First-principles data

Compound & Symmetry & System & Method & Remark & Result \\
\hline
SrTiO3(001) (tetragonal phase, SrO termination, no adsorbates) & - & etch step *OH + *OH → *O + H2O(g) (H2O forming from OH and a neighbouring OH; once the site has reacted with 2 HCl), periodic surface cell, 1.21 nm² in area & r²SCAN+rVV10 & not checked against measurements; the product is barely a minimum & reaction energy of the product desorption step 1.11 eV \\
silicon & - & B–Co defect pair (B(Si)–Co(i)), charge 0, spin 1, about C3v symmetry, nucleus: Si with 4 Si at 2.36 to 2.41 Å and 1 Co at 2.44 Å, 2.44 Å from the atom with the most spin, mean of 3 alike & r²SCAN on HSE06 geometries & - & integrated spin magnetization in the atom's Voronoi volume 0.046 electrons \\
cobalt disilicide & #225 & free-standing 2.97 nm thick (111) film, 29 atomic planes thick, silicon outermost on each side, initially 1.53 Å from the silicon plane beneath, conduction along [10-1] at 300 K, decomposed by atomic-sphere weights & DFT-r2SCAN & - & layer-resolved ballistic conductance fraction (layer 13 from the top, Si plane) 1.2 %; layer-resolved ballistic conductance fraction (layer 14 from the top, Si plane) 1.1 %; layer-resolved ballistic conductance fraction (layer 15 from the top, Co plane) 7.9 %; layer-resolved ballistic conductance fraction (layer 16 from the top, Si plane) 1.1 %; layer-resolved ballistic conductance fraction (layer 17 from the top, Si plane) 1.2 %; layer-resolved ballistic conductance fraction (layer 18 from the top, Co plane) 8.5 % \\
α-cristobalite SiO2(101) with 4.9 single Si-OH groups per nm² & - & reaction O-SiCl3* + NH3 → O-SiCl2(NH2)* + HCl (co-reactant's ligand exchange; following O-H* + SiCl4 → O-SiCl3* + HCl; the grafted Si is bonded to one O of the surface), slab model with a 1.63 nm² lateral cell & r²SCAN+rVV10 & - & bond distance of the new Si-N bond in the product state 1.70 Å; bond distance of the new H-O bond in the product state 0.98 Å \\
Y,Ta-codoped polar orthorhombic ZrO2 (Pca2₁) with 12.5% Y and 12.5% Ta on the cation sites & - & 0 GPa, Zr24Y4Ta4O64 quasirandom supercell, single configuration, single domain, 1-axis on the long axis, 3-axis on the polarization vector as defined from cubic fluorite & DFT-HSE06 & not checked against measurements & e33 piezoelectric coefficient -1.72 C/m2; e31 piezoelectric coefficient -2.65 C/m2; e32 piezoelectric coefficient -1.96 C/m2; e15 piezoelectric coefficient -0.41 C/m2; e24 piezoelectric coefficient 0.63 C/m2 \\
clean Cu(111) & - & reaction HfCp(NMe2)3 → C11H22HfN3* + H* (by C-H scission; HfCp(NMe2)3 = (cyclopentadienyl)tris(dimethylamido)hafnium) at a full inhibitor layer of methanethiol (bound by MeSH → CH3S* + ½ H2; 6.1 per nm²), less one molecule per cell,, 1.48 nm² of surface per supercell & optB88-vdW//r²SCAN+rVV10 & not checked against measurements; an unconfirmed saddle; the inhibitors move aside, over an unknown barrier & energy of the transition state with respect to the separated reactants -0.01 eV; activation barrier from the adsorbed state 1.06 eV; transition-state energy difference between the inhibited and uninhibited surfaces (inhibited − uninhibited, each at its best site) 0.53 eV \\
dissociation of adsorbed SiHSiH into 2 adsorbed SiH on Mo(321) & - & - & harmonic transition-state theory on r²SCAN+rVV10//rev-vdW-DF2 & the same calculation in rev-vdW-DF2 missed its lab check on barriers & log10 of the forward rate constant in s⁻¹ at 200 °C 7.2; log10 of the forward rate constant in s⁻¹ at 300 °C 8.2; log10 of the forward rate constant in s⁻¹ at 400 °C 9.0; log10 of the reverse rate constant in s⁻¹ at 300 °C, per site at unit coverages 5.9 \\
the gas-phase dissociative ionization e⁻ + WO2H → WO2 + H⁺ + 2 e⁻ & - & - & ωB97M-V//ωB97X-D3(BJ) & not checked against measurements; spin-contaminated & thermochemical threshold at 0 K 16.78 eV \\
disilicon dinitride oxide & #36 & Mg replacing Si (Mg(Si)) & DFT-HSE06 & the host's gap may be too narrow & (-/0) thermodynamic transition level above the valence band edge 1.18 eV; (-/0) thermodynamic transition level below the conduction band edge 5.41 eV; (2-/-) thermodynamic transition level above the valence band edge 1.84 eV; (2-/-) thermodynamic transition level below the conduction band edge 4.76 eV \\
MoOF4 + AlH3 → MoH(O)F3 + AlH2F TS (ligand exchange, gas phase) & - & elementary reaction 2 of 2 in the spin-singlet route & ωB97X-D3(BJ) & - & Mo-F bond length (bond that breaks during the reaction) 2.33 Å; MBO(Mo–F) for the bond broken during the reaction 0.21; Al-H bond length (bond that breaks during the reaction) 2.14 Å; MBO(Al–H) for the bond broken during the reaction 0.12; Mo–H separation for the bond created by the reaction 1.73 Å; Mayer bond order of the Mo–H bond formed in the reaction 0.81 \\
aqueous cleavage of the Sc-N bond of Sc(OH)2(H2O)-NHSc(OH)2(H2O) (a cluster model of ScN) by H2O2 (keeping its O-O bond) & - & 3 added explicit waters, c(etchant) = 1 mol/L, via initial addition of the new group to the metal & PBE0-D3(BJ)/SMD//B3LYP-D4 & this method missed its lab check; the change with temperature is unreliable; the metal has fewer neighbors than in many solids, so may react far more easily than its film; the metal may hold too few waters; ωB97M-V's barriers on metals are below measured ones; forms with a further bridge, which can be much lower, were left out & base-10 logarithm of the per-bond Eyring rate in s⁻¹ at 80 °C and an etchant concentration of 1 mol L⁻¹ 4.2 \\
amorphous InGaZnO4 of low density (5.53 g/cm³) & - & Zn atom (with a share of the trapped electrons; neighbours O at 1.90 and 1.94 Å; nearest metal Ga at 2.57 Å; 1.44 Å from the defect) at an O vacancy (charge 0; the missing O was bonded to 1 In, 1 Ga and 1 Zn; nearest metals Zn at 1.4 Å, Ga at 1.7 Å, In at 1.9 Å, Zn at 2.8 Å and Zn at 3.4 Å) & HSE06 ΔSCF on r²SCAN geometries & not checked against measurements; a learned potential made the glass & Zn 2p core-level shift (CLS) from the mean Zn binding energy in the pristine film 0.33 eV \\